Compound	Space group	Case	Method	Theoretical band gap [eV]
Pb6S3SeTe2	#10	(001) biaxial strain, ε∥ = +3%, ε⊥ = 0	DFT-PBEsol	0.38
BaCuF4	#36	-	DFT (LDA)	0.00